Simulation summary

Formula	Symmetry	Functional	Remark	ΔH$_{mix}$ relative to Cu$_{3}$Sn (P63/mmc) and Cu$_{3}$Al (P63/mmc) [meV/atom]
AlCu$_{6}$Sn	P$\bar{6}$m2	r2SCAN	doubtful	24.36